Formula, Space group, Case, Theory, Remark, Result
the first transition state in the aqueous cleavage of the Si-O bond of SiF3-OSiH3 (a cluster model of SiO2) by water (helped by H2SO4), -, "3 further explicit waters, etchant at 1 mol/L, its parts already together, associative path; at this point: Si-O forms", B3LYP-D4/C-PCM, -, r(Si–O_leaving) 1.588 Å; magnitude of the imaginary vibrational frequency 102 1/cm; silicon–oxygen separation along the forming bond 2.257 Å; angle between the forming bond and the leaving-group bond 83 degrees
alpha-quartz SiO2, P3221, "C-for-O substitution (CO), C1 geometry, q = +2", HSE06 at r²SCAN's lattice, further local modes may be missing, C–O bond length at the defect 1.262 Å
adsorbed gold cluster of 5 atoms on the clean W-terminated WC(0001) surface, -, no chemical reaction with the support, r²SCAN+rVV10, "this method missed its lab check; a larger cell may hold a lower, longer shape", energy of the heaped or upright form less the flat-lying form 0.67 eV
amorphous Al2O3 with 7.2 OH per nm², -, "reaction InMe3 → InMe2* + Me* (InMe3 = trimethylindium), 1.11 nm² cell", rev-vdW-DF2//r²SCAN+rVV10, not checked against measurements; one patch of a glass that a learned potential made; the slab has a lower form, "reaction energy before product desorption, relative to the separated reactants, with the surface annealed -1.22 eV"
wurtzite-type ZnO with beryllium substituted on 8.33% of the cation sites, -, "(0001) film, -1% biaxial strain, one Zn44Be4O48 SQS, single-domain", LDA, not checked against measurements, "33 component of the piezoelectric stress tensor e 1.16 C/m2; 31 component of the piezoelectric stress tensor e -0.75 C/m2; 15 component of the piezoelectric stress tensor e -0.56 C/m2; thin-film piezoelectric stress constant e31,f (clamped) -1.29 C/m2"
"AlN(10-10), with one OH on each top Al and one H on each top N, after replacing 2.2 OH per nm² by Cl", -, "reaction OH(surface) + 1/2 Cl2(g) → Cl(surface) + 1/2 O2(g) + 1/2 H2(g), lateral cell area of 0.93 nm²", r²SCAN+rVV10, not checked against measurements; the starting surface has a lower form, mean energy of reaction for building up this coverage from zero 1.36 eV
"HBr adsorbed on Si(100)-(2×1) with one NH2 and one H per dimer, all NH2 on the same side of the row", -, "not dissociated, surface concentration 0.85E14 cm-2", RPBE-D3//r²SCAN+rVV10, "not checked against measurements; at best metastable, as a reacted form is lower in r2SCAN+rVV10", adsorbate binding energy Eb (more negative = stronger binding) -0.27 eV
gaseous Sn(hmds)2, -, name: bis(bis(trimethylsilyl)amido)tin, ωB97M-V//ωB97X-D3(BJ), -, N 2p character of the orbital vacated on vertical ionization 46 %; Sn 5s character of the orbital vacated on vertical ionization 18 %; Sn 5p character of the orbital vacated on vertical ionization 17 %; C 2p character of the orbital vacated on vertical ionization 10 %; hole-orbital RMS radius (vertical ionisation) 2.5 Å
monoclinic HfO2, P21/c, "Au on Hf's site, charge +2, spin 1/2, about C1 symmetry, nucleus: O with 3 Hf at 2.06 to 2.11 Å, 2.59 Å from the atom with the most spin", r²SCAN on HSE06 geometries, -, ¹⁷O quadrupole coupling constant -1.31 MHz; net unpaired spin inside the atomic Voronoi polyhedron 0.123 electrons
lutetium silicide LuSi, Cmcm, lutetium–silicon divacancy, RPBE + transition-state theory with r²SCAN vibrations, the same calculation in r2SCAN missed its lab check on diffusion in compounds; a lower path may exist, "lg D of the migrating defect in the [010] direction (b axis), D in cm² s⁻¹, 300 °C -17.2"
gaseous TaF5(AsH3)⁻, -, "doublet, anion of: (arsine)pentafluorotantalum", ωB97X-D3(BJ), -, largest ∠F–Ta–F 176 degrees
reaction MoF6* + SiI3* → MoF5* + SiFI3* on the Si-terminated tetragonal MoSi2(112) surface, -, -, r²SCAN+rVV10//rev-vdW-DF2, this method puts whole depositions too far uphill; an adsorbate has partly split, reaction energy with each species adsorbed separately -0.92 eV
scandium iodide ScI3, R-3, -, r²SCAN+rVV10//rev-vdW-DF2, "not checked against measurements; counts from a magnetic state of an element, which rev-vdW-DF2 finds nonmagnetic", "ΔGf(200 °C) from Sc(s) and I2(g, 1 bar), harmonic approximation -1.441 eV per atom; ΔGf(300 °C) from Sc(s) and I2(g, 1 bar), harmonic approximation -1.383 eV per atom; ΔGf(400 °C) from Sc(s) and I2(g, 1 bar), harmonic approximation -1.326 eV per atom"
low-density a-InGaZnO4 (ρ = 5.53 g/cm³), -, "Ga atom (neighbours O at 1.83, 1.84 and 1.86 Å; H at 1.65 Å; nearest metal In at 3.06 Å; 1.65 Å from the defect) at an O vacancy holding two H (charge +1; as two H on metals; the missing O was bonded to 2 In, 1 Ga and 1 Zn; nearest metals Ga at 1.7 Å, Zn at 2.0 Å, In at 2.6 Å, In at 2.9 Å and Ga at 3.1 Å)", LAK on r²SCAN geometries, a learned potential made the glass; the structure isn't a minimum in HSE06; the isotropic part lacks core polarization; this form is never the stable one in HSE06, isotropic ⁶⁹Ga hyperfine interaction A_iso 45.4 MHz; ⁶⁹Ga hyperfine tensor principal component with the smallest absolute value 42.0 MHz; intermediate-magnitude principal value of the ⁶⁹Ga hyperfine tensor 42.9 MHz; largest-magnitude principal component of the gallium-69 hyperfine interaction 51.3 MHz
amorphous In-Ga-Zn-O (In:Ga:Zn = 5:1:3), -, "8 Ga atoms, defect-free, melt-quenched sample 1", r²SCAN, not checked against measurements; a learned potential made the glass, mean initial-state Ga 1s BE shift of the 8 atoms with 4 O nearest neighbors (vs. the overall Ga mean) 0.00 eV
aqueous-phase reaction of HF2⁻ with Si(OSiH3)(OH)2-Cl (a cluster representing SiO2 with residual chlorine) that breaks the Si–Cl bond, -, "3 extra explicit H2O, [etchant] = 1 M, associative pathway", PBE0-D3(BJ)/SMD//B3LYP-D4, this method missed its lab check, ΔG‡ at 25 °C (maximum rise in G from the reactants or any prior minimum) 34.7 kJ mol⁻¹; log10 of the per-bond transition state theory rate in s⁻¹ at 25 °C in 1 M etchant 6.7
solid YF3, Pnma, etch reaction YF3(s) + 2 CH4(g) → YF(CH3)2(g) + 2 HF(g), HSE06-D3(BJ)//r²SCAN+rVV10, only r2SCAN+rVV10 has a lab check's verdict, net reaction energy per atom removed 9.77 eV
3C-SiC, F-43m, "missing Si atom (VSi), 3C polytype, charge -1, spin 3/2, about Td symmetry, nucleus: C with 3 Si at 1.83 Å, with the most spin, mean of 4 alike", r²SCAN on HSE06 geometries, in a test radical the isotropic part was over 25% off the all-electron value, ¹³C isotropic hyperfine parameter a_iso 59.0 MHz; axial component b of the carbon-13 hyperfine tensor (A∥ = a + 2b) 17.9 MHz
bond scission in Mo(HBr)(NH2)Br2* to give Mo(NH2)Br2* and HBr* on a β-Mo2N(001) slab terminated by Mo and N atoms, -, -, harmonic transition-state theory on r²SCAN+rVV10//rev-vdW-DF2, the same calculation in rev-vdW-DF2 missed its lab check on barriers, log10 of the forward rate coefficient in s⁻¹ at 200 °C 8.4; log10 of the forward rate coefficient in s⁻¹ at 300 °C 9.2; log10 of the forward rate coefficient in s⁻¹ at 400 °C 9.8; log10 of the backward rate constant in site⁻¹ s⁻¹ at 300 °C and unit coverages 7.2
Cl adatom on Si-terminated NiSi2(111), -, -, detailed balance with unit sticking on RPBE//rev-vdW-DF2, the same calculation in rev-vdW-DF2 missed its lab check on binding energies, log10 of the thermal desorption rate constant k_des in s⁻¹ at 200 °C -19.7; log10 of the thermal desorption rate constant k_des in s⁻¹ at 300 °C -13.8; log10 of the thermal desorption rate constant k_des in s⁻¹ at 400 °C -9.7
asymmetric 40.5° grain boundary (5 -14 3)/(-5 -13 6) (Σ23) in bcc Ta, -, -, RPBE, not checked against measurements, interfacial energy of the grain boundary 1.28 J/m²
tetragonal P42/nmc HfO2 with Gd substituting 6.25% of the cation sites and charge-compensating vacancies on 1.56% of the O sites, -, "in-plane cell vectors of the polar phase's (001) plane scaled by +3% biaxial strain, own orientation of lowest energy, one special quasi-random Hf30Gd2O63 cell", r²SCAN+rVV10, "not checked against measurements; the tetragonal cell is distorted, and is tetragonal only on average; 4f levels left out", calculated energy band gap (counting any defect levels) 4.97 eV
clean (110) surface of molybdenum, -, "reaction Ru(EtCp)2 → C14H17Ru* + H* (by C-H scission; Ru(EtCp)2 = bis(ethylcyclopentadienyl)ruthenium) at a full inhibitor layer of aniline (bound by aniline → C6H6N* + ½ H2; 2.6 per nm²), lateral cell area: 1.54 nm²", r²SCAN+rVV10, "not checked against measurements; a product has no bond to the surface, and might desorb; other bonds change too", "final-state energy with products adsorbed, relative to reactants at infinite separation 0.25 eV"
fluorite-type CoSi2, Fm-3m, "Zn migration by the vacancy mechanism, path: the lowest for long-range travel, on Co's site, paired with a vacancy of Co", GGA-PBEsol, not checked against measurements, "lowest principal value of the elastic dipole difference, saddle point minus orientation-averaged ground state (positive = expansive) 4.1 eV; intermediate principal component of the activation elastic dipole, saddle point minus orientation-averaged ground state (positive if it expands the crystal) 7.2 eV; max. principal value of the migration dipole tensor, transition state minus orientational average of the ground state (> 0 for expansion) 11.2 eV"
transition state of the gas-phase reaction MoOF4 + cyclo[NHSiH2NHSiH2] → MoO(cyclo[NSiH2NHSiH2])F3 + HF, -, singlet path; second reactant: a molecular model of a silazane ring of two Si; surface modeled: silicon nitride, ωB97X-V, -, interatomic distance R(H-F) of the incipient bond 1.15 Å; Mayer bond order of the incipient H···F bond 0.52
"bare Ge(111), with adatoms and rest atoms (2×2)", -, surface Ge atom (bonded to 3 Ge; 0.7 Å below the surface's top heavy atom; one of 3 alike), r²SCAN+rVV10, the real surface's full reconstruction is left out, d(Ge–Ge) 2.48 Å
"native oxide of molybdenum, modeled as amorphous MoO3 with 4.1 OH per nm²", -, "reaction O-H* + Ru(tmm)(CO)3 → O-Ru(CO)3(tmm·H)* (Ru(tmm)(CO)3 = tricarbonyl(trimethylenemethane)ruthenium) at a full inhibitor layer of acetic acid (bound by AcOH + OH* → C2H3O2* + H2O; 4.1 per nm²), less one molecule per cell,, lateral cell area: 1.46 nm²", r²SCAN+rVV10, not checked against measurements; a structure isn't fully relaxed; one patch of a glass that a learned potential made; the reference layer relaxed to a lower form, "final-state energy with products adsorbed, relative to reactants at infinite separation -0.68 eV"
the gas-phase reaction Si(vinyl)Cl3 → SiCl3 + vinyl, -, -, ωB97M(2)//PBE0-D3(BJ), not checked against measurements, DH_298 (bond dissociation enthalpy) 428.2 kJ mol⁻¹
clean TiN(100), -, "reaction Ru(EtCp)(dmpd) → Ru(dmpd)* + EtCp* (Ru(EtCp)(dmpd) = (2,4-dimethylpentadienyl)(ethylcyclopentadienyl)ruthenium), lateral cell area: 1.16 nm²", rev-vdW-DF2//r²SCAN+rVV10, not checked against measurements, "final-state energy with products adsorbed, relative to reactants at infinite separation -0.53 eV"
zirconium-doped wurtzite AlN (6.25% of the cation sites) with 2.08% compensating cation vacancies, -, "(0001) film, equibiaxial strain +1%, one SQS realization, cell contents Al44Zr3N48", r²SCAN, the same calculation in r2SCAN+rVV10 missed its lab check, thickness-mode electromechanical coupling coefficient kt² 13.6 %
Hf, P63/mmc, "N trapped at a vacancy, N next to 5 Hf, including the vacancy's formation, N taken from NH3 with release of H2", r²SCAN, not checked against measurements; a site further from the vacancy may bind it more, heat of solution without zero-point correction -0.27 eV; solution energy E_sol including zero-point energy -0.70 eV
amorphous In-Ga-Zn-O (In:Ga:Zn = 5:1:6), -, "O atom (bonded to 1 In, 1 Ga and 2 Zn at 1.88 to 2.19 Å), defect-free, melt-quenched sample 2", HSE06 on r²SCAN geometries, "such values missed their lab check; a learned potential made the glass; the sign means little, as η is near 1", C_Q(¹⁷O) -2.98 MHz